DFT results

compound, case, method, remark, "lowest of the three principal elastic dipole components, charge +2, Fermi level pinned to the VBM (positive = lattice dilation) [eV]", "middle of the three eigenvalues of the elastic dipole P, charge state q = +2, Fermi level pinned at the VBM, P > 0 for expansion [eV]", maximum eigenvalue of the elastic dipole tensor P_ij for q = +2 and E_F = E_VBM (positive = expansive) [eV]
sapphire (alumina), "(Hf(Al) + C(Al)) complex, in its lowest form at each charge", DD-r2SCAN, not checked against measurements, 14.1, 14.1, 36.9